DFT results

At the optB88-vdW level, Gd4GaSbS9 (space group Aea2) (remark: in its own antiferromagnetic order) shows a net magnetization of 0.0 Bohr magnetons per atom.
At the PBE0 level, Rh2VSn (space group I4/mmm, No. 139) (remark: in its own antiferromagnetic order) shows a net magnetization of 0.0 Bohr magnetons per atom.
According to BLYP, chalcocyanite (CuSO4) (remark: in its own antiferromagnetic order) has a net magnetization of 0.0 Bohr magnetons per atom.
At the PBE0 level, corundum-type Ti2O3 (space group R-3c, No. 167) (remark: in its own antiferromagnetic order) shows a net magnetization of 0.0 Bohr magnetons per atom.
At the r2SCAN+D3 level, orthorhombic CrAs (remark: in its own antiferromagnetic order) shows a net magnetization of 0.0 Bohr magnetons per atom. In experiments on CrAs (zincblende, F-43m), the saturation moment per atom is 1.5 μB (film, 300 K, epitaxial on GaAs(001), field in plane, SQUID magnetometry).
At the GGA-PBEsol level, corundum-type V2O3 (space group R-3c) shows a net magnetization of 0.4 Bohr magnetons per atom.
At the GGA-PBE level, CoS2 (space group Pa-3, No. 205) shows a net magnetization of 0.3 Bohr magnetons per atom. When CoS2 (Pa-3) is measured, the saturation moment per atom is 0.3 μB (pyrite).
According to r2SCAN0, BaDy2CuO5 (space group Pnma, No. 62) (remark: in its own antiferromagnetic order; 4f moments left out) has a net magnetization of 0.0 Bohr magnetons per atom.
At the revPBE+D3 level, hcp Tb (space group P63/mmc, No. 194) (remark: 4f moments left out) shows a net magnetization of 0.0 Bohr magnetons per atom. In the lab, it shows a saturation moment per atom of 9.34 μB (extrapolated to 0 K).
According to HSEsol, filled skutterudite EuOs4Sb12 (remark: in its own antiferromagnetic order) has a net magnetization of 0.0 Bohr magnetons per atom. In the lab, it shows a saturation moment per atom of 0.353 μB (filled skutterudite, single crystal, printed per Eu).
According to BLYP, Nd3Ni13B2 (space group P6/mmm, No. 191) (remark: in its own antiferromagnetic order; 4f moments left out) has a net magnetization of 0.0 Bohr magnetons per atom. Experiment gives Nd3Ni13B2 (phase not stated) a saturation moment per atom of 0.381 μB (4.2 K, at 9 T).
At the BEEF-vdW level, filled skutterudite CeRu4P12 shows a net magnetization of 0.0 Bohr magnetons per atom.